{"formula": "reaction of F⁻(aq) with the low-k SiOCH model cluster Si(CH3)F2-OSiH3 that breaks the Si–O bond", "case": "3 further explicit waters, etchant at 1 mol/L, associative path", "xc": "ωB97M-V/C-PCM//B3LYP-D4", "remark": "this method missed its lab check; the change with temperature is unreliable; rough, as its top isn't a saddle", "log10 of the pseudo-first-order Eyring rate constant per bond in s⁻¹ at 80 °C and 1 mol/L etchant": 0.0}
{"formula": "F/AlN(0001) at θ = 0.75 F per surface Al", "case": "surface Al atom (bonded to 3 N; 1.9 Å below the adsorbate-free surface's top heavy atom) beside intact adsorbed ZnEt2, coverage 1.00 per nm²", "xc": "r2SCAN ΔSCF on r2SCAN+rVV10 geometries", "remark": "its lab check passed, but had no case like this; the slab has an unscreened polarization field; the slab's own field lowers the top's lines by roughly 0.55 eV against the substrate's; at best metastable, as a reacted form is lower; a bond of the surface opens", "Al 2p3/2 BE shift from the substrate signal [eV]": 0.71, "Al 2p3/2 CLS in the initial-state approximation, relative to the substrate peak [eV]": 0.59}
{"formula": "bulk CoF2", "sg": "P42/mnm", "case": "etch reaction CoF2(s) + HCl(g) → CoFCl(g) + HF(g)", "xc": "rev-vdW-DF2//r2SCAN+rVV10", "remark": "only r2SCAN+rVV10 has a lab check's verdict", "net reaction energy per atom removed [eV]": 1.94}
{"formula": "a parallel bilayer of GaS in AbbA BccB stacking", "case": "under a vertical pressure of 8 GPa, sites lettered from the bottom, anions in capitals", "xc": "DFT (LDA)", "remark": "not checked against measurements", "VBM energy with the top-side vacuum level set to zero [eV]": -5.655, "conduction band minimum relative to the top vacuum level [eV]": -4.182}